Computed values

[r2SCAN] monoclinic Sr5RaO6 (No. 12): energy separation ΔE to the next valence band = 0.03 eV
[r2SCAN+rVV10] Ag2WS4 (P-42m): energy separation ΔE to the next valence band = 0.57 eV
[r2SCAN+rVV10] triclinic C12H8BrF3N2O3 (No. 2): energy separation ΔE to the next valence band = 0.01 eV
[r2SCAN] orthorhombic AuYOTe (No. 67): energy separation ΔE to the next valence band = 0.50 eV
[r2SCAN] cubic RhTiAs (No. 216): energy separation ΔE to the next valence band = 0.00 eV
[r2SCAN+rVV10] orthorhombic TaTlSe3 (No. 62): energy separation ΔE to the next valence band = 0.00 eV
[r2SCAN] triclinic SnTi3Ca4Si4O20 (No. 2): energy separation ΔE to the next valence band = 0.00 eV
[r2SCAN] monoclinic Al7Tl3S12 (No. 4): energy separation ΔE to the next valence band = 0.00 eV